Calculated properties

crystal	symmetry	system	method	density of states within about 0.2 eV of the Fermi level [states/eV per atom]
(100)-oriented ordered TiSe₀.₅S₀.₅ surface	Imm2	4.9-Å-thick slab	rev-vdW-DF2	0.862